Simulation summary

ε-Ti2N [P4_2/mnm] (spin-orbit: if heavy) was studied in phonons alone in r2SCAN, at 300 K, where its resistivity due to phonon scattering at 300 K, calculated with the r2SCAN functional and any correction for spin-orbit interaction equals 22.94 uOhm cm and its electron mean free path λ at 300 K (r2SCAN, with any SOC correction) equals 5.9 nm.